| Formula | Space group | System | Functional | Remark | Trapping energy [eV] |
|---|---|---|---|---|---|
| LaOS | Cmce, #64 | self-trapped hole (STH) | DFT (r2SCAN) | no self-trapped carrier was found | 0.00 |
| ordered In0.25Ga0.75As | P-43m, #215 | excess electron self-trapped as a small polaron | r2SCAN+rVV10 | no self-trapped carrier was found | 0.00 |
| Zr3Sn2Se8 | C2/m, #12 | excess electron self-trapped as a small polaron | r2SCAN+rVV10 | no self-trapped carrier was found | 0.00 |
| Na3Tm2InSe6 | C2/m | self-trapped electron | r2SCAN+rVV10 | no self-trapped carrier was found | 0.00 |